Computed values

r2SCAN+rVV10 predicts that amorphous Ge16Sb13Se71 (remark: a learned potential made the glass; this method failed its lab check; its conductivities tend to be low) has a κ_AF(100 K) of 0.130 W/m-K, a κ_AF(150 K) of 0.137 W/m-K, a κ_AF(200 K) of 0.140 W/m-K, a κ_AF(250 K) of 0.142 W/m-K, a κ_AF(400 K) of 0.143 W/m-K and a κ_AF(500 K) of 0.144 W/m-K.

r2SCAN+rVV10 predicts that amorphous 83.7TiO2·12.2Ta2O5·4.1Lu2O3 (remark: a learned potential made the glass) has a specific heat capacity in the harmonic approximation at 500 K of 0.571 J/g·K and a specific heat capacity in the harmonic approximation at 600 K of 0.592 J/g·K.

r2SCAN+rVV10 predicts that amorphous 50.4La2O3·34.6MgO·15HfO2 (remark: a learned potential made the glass) has a Cahill-Pohl minimum thermal conductivity at room temperature of 0.78 W/m-K, a high-temperature amorphous limit of thermal conductivity (Cahill–Pohl) of 0.85 W/m-K, a longitudinal sound velocity of 4.72 km s⁻¹ and a v_T of 2.37 km s⁻¹.

r2SCAN meta-GGA predicts that amorphous Si0.75B0.13Al0.12O1.458N0.278 (remark: a learned potential made the glass) has a total dielectric constant (electronic + ionic) of 4.358.